When Mg on In's site near the interface of amorphous HfO2 on amorphous In3GaZn2O8 (1.1 Å into the amorphous In3GaZn2O8 from interface 2, at a site bonded to 6 O) is calculated with TASK (remark: one site in one model; shallow levels aren't counted), the stable charge state at the VBM of amorphous In3GaZn2O8 is 1 e and the q at EF = E_CBM of amorphous In3GaZn2O8 is -1 e.

When interstitial O near the interface of amorphous Al2O3 on amorphous In3GaZn2O8 (2.4 Å into the amorphous In3GaZn2O8 from interface 1, bonded to 2 Ga + 1 O at charge +2, bonded to 2 Ga + 1 Zn at charge -2) is calculated with TASK (remark: one site in one model; shallow levels aren't counted; the defect moves or rebonds away from this site; its depth differs with its charge), the stable charge state at the VBM of amorphous In3GaZn2O8 is 1 e and the q at EF = E_CBM of amorphous In3GaZn2O8 is -2 e.